DFT results

Task: estimate the r2SCAN+U result for tetragonal Ca6CoFe(SeO3)8 in I-4.
Answer: volume per atom 16.2 Å³ per atom